We ran r2SCAN on HfAuGeSi (space group P4/nmm) and found that its density of states within about 0.2 eV of the Fermi level is 0.393 states/eV per atom.
When HfZr$_{2}$C$_{2}$ (space group Immm) is calculated with AM05, the density of states within about 0.2 eV of the Fermi level is 0.447 states/eV per atom.
When Zr$_{3}$VAu$_{2}$ (space group Cm) is calculated with PET-MAD-S 1.6 (machine-learned potential) (remark: doubtful: it relaxed to a cell whose proportions differ from the given one's by over 8%), the volume is 19.4 Å³ per atom.
We ran PET-MAD-S 1.6+D3(BJ) (machine-learned potential) on C$_{2}$H$_{4}$Sb$_{4}$ (space group Cc) (under an applied pressure of 1.5 GPa) and found that its lowest optical phonon at the zone centre (negative if imaginary) is 49.53 cm⁻¹.